How well do first-principles methods describe OsSi (Pm-3m)?

### Lattice constant a
| source | value | notes |
|---|---|---|
| experiment | 2.96 Å | B2 |
| experiment | 2.963 Å | CsCl type |
| r²SCAN | 2.935 Å | calculated |
| PBEsol | 2.938 Å | calculated |
| PBE | 2.961 Å | calculated |

### Density
| source | value | notes |
|---|---|---|
| experiment | 13.98 g/cm³ | CsCl type |
| r2SCAN+rVV10 | 14.41 g/cm³ | calculated |
| r²SCAN | 14.33 g/cm³ | calculated |
| PBE | 14 g/cm³ | calculated |
| PBEsol | 14.29 g/cm³ | calculated |
| LDA | 14.57 g/cm³ | calculated |